Ti4NbIn3 (No. 139) was studied in r²SCAN, where its mass density equals 7.05 g cm⁻³, its energy above the convex hull of competing phases equals 6 meV per atom and its DOS(EF) equals 0.48 per eV per atom.